Simulation summary

interstitial H in amorphous InGaZnO4 (168-atom sample no. 1) was studied in HSE06 (relaxed in HSE06) + transition-state theory with r²SCAN prefactors (remark: a learned potential made the glass; the activation energy is too high, to judge by measurements), where its log10 of the Arrhenius prefactor of the diffusivity in cm²/s for charge +1 between 100 and 400 °C equals -0.5.